DFT results

monoclinic Sn2Mg in C2/c
functional: PET-MAD-S 1.6 (machine-learned potential)
remark: doubtful
volume: 24.7 Å³ per atom

hexagonal AuAgRb2Se2 in P-6m2
functional: PBEsol
lowest optical phonon at the zone centre (negative if imaginary): 36.18 cm⁻¹

tetragonal InAg2BS4 in I-4
functional: PBEsol
energy of formation: -0.37 eV per atom

tetragonal InNiCu2 in P4/mmm
functional: PBEsol
energy of formation: -0.03 eV per atom

monoclinic SrAs2O6 in C2/m
functional: PBEsol
remark: without LO-TO splitting
top optical phonon: 828 cm⁻¹

ZrTiAg in I4mm
functional: TM
computed band gap: 0.00 eV

tetragonal AlInSrSe4 in P4/nbm
functional: AM05
computed band gap: 1.52 eV

triclinic Ga4Se3S5 in P1, under biaxial strain of -2.4% in the (001) plane
functional: r²SCAN
energy relative to the unstrained cell: 4.818 meV/atom
mean in-plane stress, positive in tension: -1.337 GPa